First-principles data

GFN1-xTB (tight binding) gives 4H-silicon carbide (-3.6% biaxial strain in the (0001) plane) a strain energy of 47.88 meV atom⁻¹ and an average in-plane stress (tensile positive) of -19.85 GPa. DFT (PBEsol) gives ZrCuSi2 (P4/nmm) a formation energy from the elements of -0.62 eV/atom. PET-OMAD-S (machine-learned potential) gives TaAuAl (I4mm) a bulk modulus B0 of 167 GPa. DFT (PBEsol) predicts that Mg5SSe4 (Immm) has a mean long-wavelength refractive index of 2.530.